{"compound": "monoclinic PbZn₃Se₂STe", "space_group": "Cm", "system": "keeping the CdZn₃Se₂STe lattice", "method": "r²SCAN", "remark": "without LO-TO splitting", "highest Γ-point phonon frequency [cm⁻¹]": 284}
{"compound": "SrHgSn", "space_group": "P63mc", "system": "-1% uniaxial strain along [0001]", "method": "PBEsol", "remark": "without LO-TO splitting", "highest Γ-point phonon frequency [cm⁻¹]": 141}
{"compound": "ZnAgAsO4", "space_group": "Cmcm", "method": "HSE06", "remark": "without LO-TO splitting", "highest Γ-point phonon frequency [cm⁻¹]": 883}
{"compound": "tetragonal Y₂CoCuC", "space_group": "P4/mmm", "method": "HSE06", "remark": "without LO-TO splitting", "highest Γ-point phonon frequency [cm⁻¹]": 782}
{"compound": "RbCdIrBr4Cl2", "space_group": "C2", "method": "r²SCAN", "remark": "without LO-TO splitting", "highest Γ-point phonon frequency [cm⁻¹]": 310}
{"compound": "orthorhombic Ga₂BP₃", "space_group": "Cmc2₁", "system": "uniaxial strain ε = -1.5% along [010]", "method": "r²SCAN", "remark": "without LO-TO splitting", "highest Γ-point phonon frequency [cm⁻¹]": 710}
{"compound": "trigonal GaAl₂P₂As", "space_group": "P3m1", "method": "PBEsol", "remark": "without LO-TO splitting", "highest Γ-point phonon frequency [cm⁻¹]": 432}
{"compound": "Y2Zn6Mg", "space_group": "P-3m1", "method": "PET-MAD-S 1.6 (machine-learned potential)", "remark": "without LO-TO splitting", "highest Γ-point phonon frequency [cm⁻¹]": 280}
{"compound": "monoclinic Li₃Tl₂Br₅", "space_group": "C2/m", "method": "r²SCAN", "remark": "without LO-TO splitting", "highest Γ-point phonon frequency [cm⁻¹]": 345}
{"compound": "orthorhombic NaBiHf₂O₆", "space_group": "Imm2", "system": "uniaxial strain ε = -1% along [001]", "method": "HSE06", "remark": "without LO-TO splitting", "highest Γ-point phonon frequency [cm⁻¹]": 806}
{"compound": "rhombohedral AgCuF₆", "space_group": "R-3", "method": "HISS", "remark": "without LO-TO splitting", "highest Γ-point phonon frequency [cm⁻¹]": 612}
{"compound": "tetragonal YCuAu₂", "space_group": "P4/mmm", "method": "PBEsol", "remark": "without LO-TO splitting", "highest Γ-point phonon frequency [cm⁻¹]": 172}
{"compound": "Nb5Cr", "space_group": "Cmmm", "system": "-3.6% biaxial strain in the (010) plane, other dimensions held", "method": "PBEsol", "remark": "without LO-TO splitting", "highest Γ-point phonon frequency [cm⁻¹]": 278}
{"compound": "Pt5Sn2", "space_group": "P4/mmm", "method": "MACE-MPA-0 (machine-learned potential)", "remark": "without LO-TO splitting", "highest Γ-point phonon frequency [cm⁻¹]": 181}
{"compound": "SnPtS2Se2", "space_group": "C2/m", "system": "+0.8% uniaxial strain along [001]", "method": "rVV10", "remark": "without LO-TO splitting", "highest Γ-point phonon frequency [cm⁻¹]": 295}
{"compound": "tetragonal ordered Sn₀.₁Ge₀.₃Si₀.₆", "space_group": "I-4m2", "system": "uniaxial strain ε = -3% along [110]", "method": "PET-MAD-S 1.6 (machine-learned potential)", "remark": "without LO-TO splitting", "highest Γ-point phonon frequency [cm⁻¹]": 481}